| Compound | Symmetry | Case | Theory | Remark | Mean atomic volume [Å³ per atom] |
|---|---|---|---|---|---|
| monoclinic Ge₃Si₄C₃ | #8 | at 4 GPa | PBEsol | doubtful: it relaxed to a cell whose proportions differ from the given one's by over 8% | 13 |
| Sn2SeTe | Cm | - | r²SCAN+rVV10 | - | 30 |
| tetragonal Cu₄Au₃Rh | #139 | - | HSE06 | - | 14 |
| cubic Ga₄As₃Bi | #215 | - | PBEsol | - | 25 |